Simulation summary

r2SCAN+rVV10 with HSE06 band edges gives a CdCN$_{2}$(11$\bar{2}$0)/Ag$_{3}$PS$_{4}$(100) stack a valence offset (film less substrate) of 0.421 eV and a conduction offset (film less substrate) of 1.72 eV.
r2SCAN+rVV10 with HSE06 band edges predicts that Pm-3m BaSnO3(110) on R3c BiFeO3(11-20) has a valence offset (film less substrate) of -1.06 eV and a conduction offset (film less substrate) of -1.86 eV.
r2SCAN+rVV10 gives Au(100) on VN(100), lattice match 2 a work of separation of 1.42 J/m², a shortest distance across of 2.47 Å and a contact potential of 1.46 eV.
r2SCAN+rVV10 gives Ti(10$\bar{1}$0) on monoclinic ZrO$_{2}$(11$\bar{1}$), lattice match 3 (remark: this method failed a lab check: work of separation) a work of separation of 2.67 J/m².
DFT (r2SCAN) predicts that Er$_{2}$MgGa$_{2}$ [P4/mbm] has a shear modulus of 46 GPa and a Young's modulus of 113 GPa.
r2SCAN+rVV10 predicts that WTe$_{2}$(001) on SrHCl(001) has a shortest distance across of 3.48 Å and an interface dipole of -0.0675 eV.
r2SCAN+rVV10 predicts that TiN(001) in contact with baddeleyite-type HfO$_{2}$(111) has a spacing of 1.95 Å.
DFT (r2SCAN) predicts that YCoSi2 [Cmcm] has a shear modulus of 66 GPa and a Young's modulus of 169 GPa.
r2SCAN+rVV10 gives BAs(111)B on Th$_{3}$N$_{4}$(0001) a work of separation of 1.44 J/m², a shortest distance across of 1.29 Å and an interface dipole of 2.36 eV.
DFT (r2SCAN) predicts that an AuCu gate on Al$_{2}$O$_{3}$ (remark: a learned potential made the glass; this method failed a lab check: effective work function on HfO₂) has an effective work function of 4.60 eV.
r2SCAN+rVV10 with HSE06 band edges gives a ZnF$_{2}$(100)/InGaSb$_{2}$(112) [zincblende (110)] stack a valence offset (film less substrate) of -5.01 eV and a conduction offset (film less substrate) of 1.03 eV.
DFT (r2SCAN) predicts that Mn$_{3}$Co$_{4}$Ge [I4/mmm] has a density of 8.55 g/cm³, an energy above competing phases of 37 meV/atom, a cohesive energy of 4.25 eV/atom and a states at Fermi level of 0.63 per eV per atom.